Computed values

crystal & case & method & remark & transition level above valence band of amorphous InGaZnO4 (+2/+1) [eV] \\
\hline
N_O point defect close to the interface of amorphous SiO$_{2}$ on amorphous InGaZnO$_{4}$ & 6.3 Å into the amorphous InGaZnO4 from interface 2 & HSE06 & one site in one model; a metastable level; the glass itself may hold the carrier; includes a wider rearrangement of the stack; this method missed its lab check & 2.39 \\